Simulation summary

HfTi3N4 (R-3m), neutral Ti vacancy (site 1 of 2), 32-atom cell, from the pure elements; PET-OMAD-S (machine-learned potential); E_f: 3.52 eV
C (I41/amd), neutral H in an interstitial position (H_i), under -1% of biaxial strain in the (001) plane, 32-atom cell, from the pure elements; PBE (remark: doubtful: it includes the strain energy of another functional's geometry); E_f: 5.74 eV
TiPN3 (Amm2), neutral N vacancy (next to 1 P), 30-atom cell, from the pure elements; PBE (remark: doubtful: it includes the strain energy of another functional's geometry); E_f: 1.63 eV
In2SbAs (P-4m2), neutral As self-interstitial (As_i), 32-atom cell, from the pure elements; PBE; E_f: 1.84 eV
Ge3Si3N8 (R-3m), neutral Si-site vacancy (V_Si) (6-fold site), 28-atom cell, from the pure elements; PBE; E_f: 9.05 eV
InGa3Al2N6 (P3m1), neutral Ga-site vacancy (V_Ga) (site 2 of 3), 36-atom cell, from the pure elements; r²SCAN (remark: doubtful: it includes the strain energy of another functional's geometry); E_f: 7.15 eV
Mg3NF3 (Pm-3m), neutral N-site vacancy (V_N), 28-atom cell, from the pure elements; SevenNet-l3i5 (machine-learned potential); E_f: 5.02 eV
HfZrCN (P4/mmm), neutral N-site vacancy (V_N), 32-atom cell, from the pure elements; PBEsol; E_f: 3.76 eV